interstitial H near the interface of amorphous Al2O3 on bixbyite In2O3(001), 0.6 Å into the amorphous Al2O3 from interface 2, bonded to 1 O at charge +1, bonded to 2 Al at charge -1 by r2SCAN (remark: one site in one model; one charge is only metastable; the same calculation in HSE06 missed its lab check) → ε(+1/0) relative to the valence band maximum of bixbyite In2O3 4.92 eV